| Crystal | System | Method | Remark | Isotropic hyperfine coupling constant of ¹⁷⁷Hf [MHz] | Dipolar ¹⁷⁷Hf hyperfine coupling constant T (A∥ = a_iso + 2T) [MHz] |
|---|---|---|---|---|---|
| monoclinic hafnium oxide | pair made of N substituting for O and H in an interstitial position (N_O–H_i), charge -1, spin 1/2, on the O site with 3 Hf at a mean 2.08 Å, about C1 symmetry, nucleus: Hf with 7 O at 2.05 to 2.26 Å, 5.71 Å from the atom with the most spin | DD-PBE0 on HSE06 geometries | hardly checked against measurements for such a metal; this charge is never the stable one; the orbital term is left out, and may be large; the isotropic part lacks core polarization | 17.4 | -0.44 |